Computed values

compound & space group & method & result \\
\hline
Eu2Re3Ru & P63/mmc & PBE+U & volume 19 Å³ per atom \\
YSc2AlN4 & I4/mmm & PBEsol & elastic constant C33 438.2 GPa; elastic constant C44 146.1 GPa; Poisson's ratio (Hill average) 0.217; longitudinal speed of sound in a polycrystal 9.039 km/s; transverse speed of sound in a polycrystal 5.436 km/s; elastic Debye temperature 794.8 K \\